Simulation summary

Imm2 Cu2GeTe3(121) on P4/mmm FePt(101)
functional: r2SCAN+rVV10
work of interfacial separation: 1.76 J/m²
minimum atom–atom distance between film and substrate: 2.43 Å
Φ(film) − Φ(substrate): -0.37 eV